Simulation summary

Ag4Cu4Zn3Cd (Pmm2) by PET-OMAD-S (machine-learned potential) (remark: doubtful: the cell and its end members may not have kept one structure) → ΔH<sub>mix</sub> relative to AgCuCd (Imma) and AgCuZn (Imma) 0.798 meV atom⁻¹